First-principles data

Within PBEsol, BaZnOSe in No. 63 is found to have an aggregate shear-wave velocity V_S of 2.382 km s⁻¹ and a Debye temperature from elastic constants of 289.2 K.
Within PBEsol, AgAl4 in No. 166 is found to have an atomic volume of 16.2 Å³ per atom.
Within PBEsol, Ba2HgO2Br2 in No. 12 is found to have an atomic volume of 25.6 Å³ per atom.
Within PBEsol+SOC, Mn2SnS4 in Cmmm is found to have a magnetic moment per atom of 0.00 Bohr magnetons per atom.